With DFT (r2SCAN), we obtain for CaCuZn11 (#12) an interband ε2 (3 eV) of 12 and an interband ε2 (5 eV) of 4.1. With DFT (r2SCAN), we obtain for Nb8C3N2 (#12) an interband ε2 (3 eV) of 18 and an interband ε2 (5 eV) of 12. With r2SCAN+rVV10, we obtain for Sr3Y3MgSe8 (#166) an interband ε2 (0.5 eV) of 0.29, an interband ε2 (0.75 eV) of 0.05, an interband ε2 (1 eV) of 0.02, an interband ε2 (1.25 eV) of 0.31, an interband ε2 (1.5 eV) of 0.68 and an interband ε2 (2 eV) of 0.17. Calculations on CaPd7Ge2 (#139) with DFT (r2SCAN) yield an interband ε2 (3 eV) of 11 and an interband ε2 (5 eV) of 6.0. With DFT (r2SCAN), we obtain for Pd2SnTe (#187) an interband ε2 (3 eV) of 10 and an interband ε2 (5 eV) of 6.9. With DFT (r2SCAN), we obtain for Ba2In3Sn (#25) an interband ε2 (0.5 eV) of 19, an interband ε2 (0.75 eV) of 15, an interband ε2 (1 eV) of 12, an interband ε2 (1.25 eV) of 12, an interband ε2 (1.5 eV) of 20 and an interband ε2 (2 eV) of 16. Calculations on Cu6Au2Zn (#12) with DFT (r2SCAN) yield an interband ε2 (3 eV) of 7.8 and an interband ε2 (5 eV) of 5.1. Calculations on Y8P3NSe4 (R-3m) with DFT (r2SCAN) yield an interband ε2 (0.5 eV) of 30, an interband ε2 (0.75 eV) of 11, an interband ε2 (1 eV) of 7.2, an interband ε2 (1.25 eV) of 5.5, an interband ε2 (1.5 eV) of 3.3 and an interband ε2 (2 eV) of 2.8. Calculations on MgInSi (#11) with DFT (r2SCAN) yield an interband ε2 (0.5 eV) of 34, an interband ε2 (0.75 eV) of 38, an interband ε2 (1 eV) of 39, an interband ε2 (1.25 eV) of 26, an interband ε2 (1.5 eV) of 21 and an interband ε2 (2 eV) of 21. With DFT (r2SCAN), we obtain for TiMo5 (C2/m) an interband ε2 (3 eV) of 21 and an interband ε2 (5 eV) of 18. With r2SCAN+rVV10, we obtain for Ba3La3MgSe8 (R-3m) an interband ε2 (0.5 eV) of 0.49, an interband ε2 (0.75 eV) of 0.10, an interband ε2 (1 eV) of 0.11, an interband ε2 (1.25 eV) of 0.49, an interband ε2 (1.5 eV) of 0.46 and an interband ε2 (2 eV) of 0.79. Calculations on Ti5Te (#189) with DFT (r2SCAN) yield an interband ε2 (3 eV) of 19 and an interband ε2 (5 eV) of 6.2.